Formula	Space group	Functional	Atomic volume [Å³/atom]
Pd5Au5In2 intermetallic	C2/m	DFT-r2SCAN	17